Calculated properties

Compound & Case & Functional & Remark & Result \\
\hline
interstitial H in the Si$_2$N$_2$O/Si(001) interface region & 8.4 Å into the Si from interface 1, bonded to 2 Si at charge +1, bonded to 1 Si at charge -1 & HSE & one site in one model; a metastable level; this method missed its lab check & vertical transition level relative to the Si valence band maximum, q = 0 → +1 0.90 eV; E(q = +1, geometry of q = 0) − E(q = +1, relaxed geometry) 0.07 eV; mass-weighted distortion ΔQ (+1/0) 0.9 amu^½ Å \\
interstitial H near the interface of HfO2/SiO2 on Si(110) & 3.4 Å into the Si from interface 1, the upper (110) face of Si against SiO2, bonded to 2 Si at charge +1, bonded to 1 Si at charge -1 & HSE & one site in one model; a metastable level; this method missed its lab check; includes rebonding & vertical transition level relative to the Si valence band maximum, q = +1 → 0 1.11 eV; E(q = 0, geometry of q = +1) − E(q = 0, relaxed geometry) 0.23 eV; vertical transition level relative to the Si valence band maximum, q = 0 → +1 0.59 eV; E(q = +1, geometry of q = 0) − E(q = +1, relaxed geometry) 0.29 eV; mass-weighted distortion ΔQ (+1/0) 7.4 amu^½ Å \\